First-principles data

crystal, case, theory, remark, result
"Si(111), with one H on each top Si atom", "etch step (*Si)SiH2(OH) → *Si(OH) + SiH2(g) (SiH2 leaving), 1.15 nm² cell", RPBE//r2SCAN+rVV10, r2SCAN+rVV10 missed its lab check on barriers; the products lie above the transition state; the saddle covers only part of the step, activation barrier 1.95 eV
hydroxylated α-cristobalite SiO2(101) with 4.9 single silanols per nm², "reaction O-BCl2* + NH3 → O-BCl(NH2)* + HCl (co-reactant's ligand exchange; following O-H* + BCl3 → O-BCl2* + HCl; the grafted B is bonded to one O of the surface), lateral cell area of 1.63 nm²", r2SCAN+rVV10, this method missed its lab check on barriers, activation barrier relative to the adsorbed state 1.01 eV; ΔE_TS with reactants at infinite separation as reference -0.56 eV